First-principles data

Mo3Rh2Cu3 (space group P-4m2) / PET-OMat-S (machine-learned potential) / bulk modulus B0: 206 GPa
Zn3Y2Mn (space group P4/mmm) / HISS / electronic density of states near the Fermi level (within about 0.4 eV): 0.409 states/eV per atom / near-EF spin polarization: -19.83 % / max. atomic spin moment ms: 4.575 μB
Cs4TlCl5 (space group I4), uniaxial strain ε = +2.4% along [100] / SevenNet-l3i5+D3(BJ) (machine-learned potential) / average volume per atom: 40 A^3/atom
CdZn2Te3 (space group Cc), under biaxial strain of +1.5% in the (001) plane / DFT (LDA) / calculated band gap: 0.6 eV
AlIn2P3 (space group P6322) / hybrid DFT (HSE06) / calculated band gap: 0.0 eV
Ru3Ni (space group P-6m2) / DFT-PBEsol / elastic stiffness coefficient c13: 171.7 GPa / elastic stiffness coefficient c33: 563.1 GPa / elastic stiffness coefficient c44: 129.6 GPa / unscreened plasma energy averaged over polarisation directions: 6.522 eV / Drude plasma frequency for light polarized in the basal plane: 6.974 eV / bare c-axis plasma frequency ωp,c: 5.506 eV
Ba2CaSbBr2Cl (space group P4/mmm) / r²SCAN+SOC / calculated minimum direct band gap: 1.147 eV
MoN2 (space group P63/mmc), at 5 GPa / mBEEF / average volume per atom: 9 A^3/atom
HfSSe (space group P3m1), under biaxial strain of -0.8% in the (0001) plane / HSE06+D3(BJ) / average volume per atom: 22 A^3/atom
ordered Cd0.4Hg0.4Zn0.2S (space group I-4m2), under biaxial strain of -0.5% in the (001) plane / hybrid DFT (HSE06) / εzz (z normal to the (001) plane): 0.672 %
BaFe2PAs (space group I4mm), uniaxial strain ε = +1.5% along [100] / MS-PBEl / electronic density of states near the Fermi level (within about 0.2 eV): 0.575 states/eV per atom / ΔE vs. the undeformed cell: 1.758 meV atom⁻¹ / σ_uniaxial (tensile > 0): 2.054 GPa
Ti3Nb3Al2C4 (space group P3m1) / DFT-PBEsol / average volume per atom: 13 A^3/atom